First-principles data

PBE run on monoclinic SiO2 (silicon(IV) oxide) (C2/c) finished: electron effective mass = 0.55 m_e; vs experiment: SiO2 (amorphous): electron mass = 0.5 m_e (film, tunnelling effective mass, thermally grown thin oxide, Fowler-Nordheim tunnelling)
EAM (force field) run on monoclinic Co1 Fe2 Ni1 (P2/m) finished: mean atomic volume = 11 Å^3/atom